DFT results

crystal & case & functional & remark & result \\
\hline
N_O point defect close to the interface of amorphous HfO$_2$ on amorphous InGa$_3$Zn$_2$O$_8$ & 5.5 Å into the amorphous HfO2 from interface 1, at a site bonded to 4 Hf & HSE06 hybrid DFT & one site in one model; includes a wider rearrangement of the stack; not converged with the cell's size; this method missed its lab check & +5/+4 CTL referenced to the VBM of amorphous InGa$_3$Zn$_2$O$_8$ 2.05 eV; E$_{CBM}$(a-InGa$_3$Zn$_2$O$_8$) − ε(+5/+4) 0.81 eV; +5/+4 CTL referenced to the VBM of amorphous HfO$_2$ 1.53 eV; E$_{CBM}$(a-HfO$_2$) − ε(+5/+4) 4.03 eV; +4/+2 CTL referenced to the VBM of amorphous InGa$_3$Zn$_2$O$_8$ 2.41 eV; E$_{CBM}$(a-InGa$_3$Zn$_2$O$_8$) − ε(+4/+2) 0.45 eV \\
N replacing O, plus added H, near the interface of an amorphous Al$_2$O$_3$ layer on amorphous InGa$_3$Zn$_2$O$_8$ & 2.5 Å into the amorphous InGa3Zn2O8 from interface 1 & HISS & one site in one model; a metastable level in HSE06; the glass itself may hold the carrier; the passivant doesn't stay bonded at the defect; includes a wider rearrangement of the stack; an unsure charge correction; the same calculation in HSE06 missed its lab check & +4/+3 CTL referenced to the VBM of amorphous InGa$_3$Zn$_2$O$_8$ 3.07 eV; +3/+2 CTL referenced to the VBM of amorphous InGa$_3$Zn$_2$O$_8$ 3.18 eV; +2/+1 CTL referenced to the VBM of amorphous InGa$_3$Zn$_2$O$_8$ 3.00 eV \\